Q: What does DFT (r2SCAN) give for the (10-11) facet of Sn4Bi2P [R-3m] (thickness t = 3.7 Å)?
A: The density of states within about 0.2 eV of the Fermi level is 0.426 states/eV per atom.